Computed values

According to HSE06, CaSrPb2S4 (No. 10) has a computed direct band gap of 2.402 eV and a harmonic mean of the directional hole effective masses of 0.356 m₀.